Calculated properties

Crystal & Space group & Theory & Calculated bandgap energy [eV] \\
\hline
LaThSe$_4$Cl$_4$ & C2 & rVV10 & 0.0 \\